DFT results

With r²SCAN, we obtain for CuAl2-type TiN2 a highest vibration at Γ, without the longitudinal shift of 1006 cm⁻¹, a lowest optical vibration of 335 cm⁻¹ and a root-mean-square frequency of the vibrations of 566 cm⁻¹.

With r²SCAN, we obtain for LaHg2Si2 (I4/mmm) a highest vibration at Γ, without the longitudinal shift of 227 cm⁻¹ and a lowest optical vibration of -16 cm⁻¹.